LAK gives monoclinic intermetallic AuAl (#11) (remark: not checked against measurements) a ρ·λ figure of merit along a (xx, constant mean free path) of 19.2 ×10⁻¹⁶ Ω m², a product of resistivity and mean free path along the b axis, (ρλ)_yy, constant-λ model of 15.2 ×10⁻¹⁶ Ω m², a zz component of resistivity times mean free path, constant-mean-free-path approximation of 9.89 ×10⁻¹⁶ Ω m², a ρ·λ figure of merit, xz component (constant mean free path) of 0.987 ×10⁻¹⁶ Ω m² and a ρλ averaged over directions at constant λ of 13.6 ×10⁻¹⁶ Ω m².

DFT-PBEsol predicts that orthorhombic lutetium iridium germanide (LuIrGe) (#62) (relaxed using the r2SCAN functional, b the shortest axis and c the longest) has a ρλ along the a axis at constant λ of 41.1 ×10⁻¹⁶ Ω m², a product of bulk resistivity and electron mean free path for current along b, with constant mean free path of 25.8 ×10⁻¹⁶ Ω m², a product of bulk resistivity and electron mean free path for current along c, with constant mean free path of 31.8 ×10⁻¹⁶ Ω m² and a resistivity × mean free path (constant MFP, based on direction-averaged conductivity) of 31.7 ×10⁻¹⁶ Ω m².

DFT-PBEsol gives K2Cu5Te5 (Cmcm) (r2SCAN structure, axes a < b < c) (remark: without dispersion, so weakly bound layers or chains may lie too far apart) a ρλ along the a axis at constant λ of 18.4 ×10⁻¹⁶ Ω m², a product of bulk resistivity and electron mean free path for current along b, with constant mean free path of 695 ×10⁻¹⁶ Ω m², a product of bulk resistivity and electron mean free path for current along c, with constant mean free path of 121 ×10⁻¹⁶ Ω m² and a resistivity × mean free path (constant MFP, based on direction-averaged conductivity) of 46.8 ×10⁻¹⁶ Ω m².

r²SCAN with spin–orbit coupling gives hexagonal intermetallic LiPd (#187) (remark: not checked against measurements) a ρλ along the a axis at constant λ of 8.99 ×10⁻¹⁶ Ω m², a product of bulk resistivity and electron mean free path for current along c, with constant mean free path of 35.0 ×10⁻¹⁶ Ω m² and a ρλ averaged over directions at constant λ of 12.0 ×10⁻¹⁶ Ω m².